DFT results

- Ca3GaGe3 (space group Imm2): DFT-r2SCAN spectral position of the reflectivity minimum 660 nm, R_min at the reflectivity dip 32 %
- V6WAl (space group Pm-3): DFT-r2SCAN spectral position of the reflectivity minimum 410 nm, R_min at the reflectivity dip 54 %